When the reaction MoCp(CO)2* → Mo(CO)2* + (Cp)* on Mo(110) precovered with 11.4 O per nm² (1.75 nm² cell) is calculated with RPBE//rev-vdW-DF2 (remark: the layer rearranges into a higher form than its reference, and a lower one may exist; the layer has a lower arrangement that the search missed; the barrier may be far too high, as the path may not begin at the reactant's lowest pose; the surface itself rearranges; the saddle is mainly another motion than the bond's breaking), the reverse Ea relative to isolated adsorbed products is 0.82 eV. We ran PBEsol on the band of the O-H stretch of OH bonded to Si (one mode per cell) at the reacting site before the step O-SiMe3* + HfCl4 → O-HfCl3* + SiMe3Cl (earlier: SiMe3(NMe2) binds at O-H and loses NMe2 as HNMe2) on Q³ α-cristobalite SiO2(101) surface (4.9 SiOH nm⁻²) (1.6 nm² cell) (remark: not checked against measurements) and found that its surface-normal component of the infrared intensity per cell is 32 km/mol. When Ir(C2H4)2Cp adsorbed on Ir(100) is calculated with optB88-vdW//rev-vdW-DF2 (remark: the same calculation in rev-vdW-DF2 missed its lab check on binding energies), the ΔG_ads (harmonic approximation, 200 °C, 10 Pa) is -0.23 eV, the ΔG_ads (harmonic approximation, 300 °C, 10 Pa) is 0.05 eV and the ΔG_ads (harmonic approximation, 400 °C, 10 Pa) is 0.32 eV. We ran r²SCAN with half a core hole on an O atom (neighbours In at 2.08 Å (which has 5 O), In at 2.11 Å (4 O), In at 2.15 Å (5 O); 2.4 Å from the defect) at an O vacancy (charge 0; the missing O was bonded to 4 In; nearest metals In at 1.7 Å, In at 2.1 Å, In at 2.2 Å, In at 2.4 Å and Ga at 3.4 Å) in amorphous mixed oxide of indium, gallium and zinc in the atomic proportions 3:1:2 (1 eV broadening, energy scale calibrated to ZnO's measured peak) (remark: not checked against measurements; a learned potential made the glass; includes a lasting rearrangement of the glass) and found that its absolute height of the 1st of 4 peaks in the oxygen K-edge absorption spectrum is 0.79 Mb, its O K-edge XAS peak cross-section (peak 2 of 4) is 0.79 Mb, its absolute height of the 3rd of 4 oxygen K-edge absorption peaks is 0.87 Mb and its cross section at the 4th of 4 maxima in the O K-edge XANES is 0.47 Mb. When the aqueous equilibrium [Ge(OH)5]⁻ + C2H4O3 ⇌ [Ge(C2H2O3)(OH)3]⁻ + 2 H2O (ligand, in any protonation state: glycolate) is calculated with PBE0-D3(BJ)/SMD//B3LYP-D4 with no outer waters (remark: not checked against measurements, and ωB97M-V/SMD's mean absolute error on binding constants is 9.3 log units), the base-10 logarithm of the equilibrium constant at 25 °C is 11.8. We ran RPBE//rev-vdW-DF2 on the reaction Co(acac)2* → Co(acac)* + acac* on Si-terminated CoSi2(111) precovered with 8.1 H per nm² (1.49 nm² cell, acac: acetylacetonate) (remark: the layer has a lower arrangement that the search missed; DFT didn't follow the whole path) and found that its Ea,app (from the gas-phase reactant) is 1.20 eV and its ΔEa,app (covered − clean), with gas-phase reference states is 0.17 eV. We ran ωB97M-V/C-PCM//B3LYP-D4 on Si–Ge bond oxidation in SiH(OH)2-GeH3 (SiGe model cluster) by aqueous ClO⁻ (3 further explicit waters, etchant at 1 mol/L, multistep oxidation) (remark: this method missed its lab check; only the oxidant's O transfer was searched, and its Cl transfer may be much faster; ωB97M-V's barriers for Ge and SiGe are far above those from measured etch rates) and found that its Gibbs free energy of activation ΔG‡ at 25 °C for the greatest climb from the reactants or any previously reached minimum is 34.1 kJ mol⁻¹ and its log10 of the Eyring rate constant per bond (s⁻¹) at 25 °C and 1 M etchant is 6.8. We ran rev-vdW-DF2 on the reaction Rh(C2H4)2(acac)* → Rh(CH3C(O)CHC(CH2)O)(C2H4)2* + H* on Rh(211) precovered with 5.6 Al per nm² (1.78 nm² cell, acac: acetylacetonate) (remark: this method missed its lab check on clean surfaces' barriers; it binds differently on the clean surface) and found that its ΔEa,app (covered − clean), with gas-phase reference states is 0.08 eV. When gaseous C2F4 (name: tetrafluoroethylene) is calculated with G0W0@ωB97X-D3(BJ)//ωB97X-D3(BJ), the negative of the energy of occupied level 1 relative to vacuum, counted from the highest, degenerate levels grouped is 10.5 eV, the negative of the energy of occupied level 2 relative to vacuum, counted from the highest, degenerate levels grouped is 16.1 eV, the negative of the energy of occupied level 3 relative to vacuum, counted from the highest, degenerate levels grouped is 16.6 eV, the negative of the energy of occupied level 4 relative to vacuum, counted from the highest, degenerate levels grouped is 16.9 eV, the negative of the energy of occupied level 5 relative to vacuum, counted from the highest, degenerate levels grouped is 17.6 eV and the negative of the energy of occupied level 6 relative to vacuum, counted from the highest, degenerate levels grouped is 18.3 eV. When SiCl3F adsorbed on the (010) surface of NiSi with mixed Ni/Si termination (lattice parameters b < a < c) is calculated with r²SCAN+rVV10//rev-vdW-DF2 (remark: the same calculation in rev-vdW-DF2 missed its lab check), the adsorption energy, with more negative values meaning stronger binding is -0.44 eV and the formation energy (gas-phase reference states: HF, SiH4, HCl, H2) is -4.30 eV. We ran r²SCAN+rVV10 on the etch step (*Ge)2GeF2 + HF(g) + NH3(g) → (*Ge)GeF3 + *GeH + NH3(g) (HF breaking the Ge-Ge back bond, with NH3 as the proton's relay; once the site has reacted with 1 HF) on Ge(100)-(2×1), with one H on each dimer atom (1.28 nm² cell) (remark: its k-points omit Γ, so the gap may be too wide) and found that its energy of the highest occupied state of the initial slab, referenced to vacuum is -5.26 eV, its lowest unoccupied level of the slab relative to the vacuum level before reaction is -3.79 eV, its highest occupied energy level of the slab relative to vacuum after the reaction step and removal of any gaseous product is -5.47 eV and its bottom of the slab's unoccupied states relative to vacuum at the end of the step, with any evolved gas removed is -3.99 eV. When diffusion of the Si self-interstitial along the coincidence interface of tetragonal MoSi2(110) with Ti(0001) (matched at 4:9 surface cells, rotated by 0.1°, Ti strained by 2.8% and 2.5%) is calculated with PBEsol (remark: the same calculation in r2SCAN missed its lab check; an idealized interface; metastable, as the host can rebuild around the defect; the defect probably lies lower away from the interface), the migration barrier in the easiest direction minus the bulk's, plus the segregation energy is -4.12 eV.